Simulation summary

Crystal & Symmetry & Case & Functional & Remark & Maximum power factor divided by relaxation time at room temperature [×10¹⁰ W/(m K² s)] & Maximum power factor divided by relaxation time at 600 K [×10¹⁰ W/(m K² s)] & Maximum power factor divided by relaxation time at 900 K [×10¹⁰ W/(m K² s)] \\
\hline
Ba$_{3}$Ti$_{2}$O$_{7}$ & Fmm2 & mobile holes (h⁺) & r2SCAN+SOC & The holes are so heavy that they may hop rather than move in bands, which the calculation assumes & 20 & 32 & 39 \\
Cu$_{2}$ZnSiTeS$_{3}$ & Cm & free carriers (electrons) & r2SCAN+SOC & - & 6.8 & 24 & 44 \\